First-principles data

formula & symmetry & functional & average distance from Hf to its 9 nearest neighbors [Å] \\
\hline
HfZrSi2S2 & Imma & GGA-PBEsol & 2.716 \\